First-principles data

According to DFT-r2SCAN, A15 Nb3Au has a 4d orbital population per Nb atom (occupied states) of 4.3, a band center ε_4d − E_F of occupied Nb states of -2.08 eV, a 5d orbital population per Au atom (occupied states) of 9.4 and a band center ε_5d − E_F of occupied Au states of -5.71 eV.
According to r²SCAN+rVV10, Hg(NO3)(OH) (P2_1/c, #14) has a 2p orbital population per O atom (occupied states) of 4.7 and an occupied O 2p band centre relative to the VBM of -3.34 eV.
At the r²SCAN+U+rVV10 level, Cu2FeBr6 (C2/c, #15) shows a 3d orbital population per Cu atom (occupied states) of 9.7, a band center ε_3d − E_F of occupied Cu states of -2.80 eV, a 3d orbital population per Fe atom (occupied states) of 6.0, a band center ε_3d − E_F of occupied Fe states of -6.64 eV, a 4p orbital population per Br atom (occupied states) of 5.5 and a band center ε_4p − E_F of occupied Br states of -2.79 eV.
At the DFT-r2SCAN level, La3Ga2Al3 (Cmcm) shows a 5d orbital population per La atom (occupied states) of 2.1, a band center ε_5d − E_F of occupied La states of -1.52 eV, a 4f orbital population per La atom (occupied states) of 0.1, a band center ε_4f − E_F of occupied La states of -1.29 eV, a 4s orbital population per Ga atom (occupied states) of 1.0 and a band center ε_4s − E_F of occupied Ga states of -6.56 eV.